First-principles data

## TaRhCoZn [F-43m, no. 216]
rMS-RPBEl results
ΔHf: -0.40 eV per atom

## LiOsAs2O6 [R3, no. 146]
TASK results
highest spin magnetic moment among all atomic sites: 2.272 μ_B